Computed values

Si substituting for Al at the Σ5 (310)[001] symmetric tilt grain boundary in L1_2-Al3Sc, most stable site, one solute atom per 1.06 nm² / r2SCAN meta-GGA / nearest Al neighbour distance from the Si solute: 2.49 angstrom / nearest Sc neighbour distance from the Si solute: 2.81 angstrom / Voronoi cell volume of the Si solute: 16.2 Å^3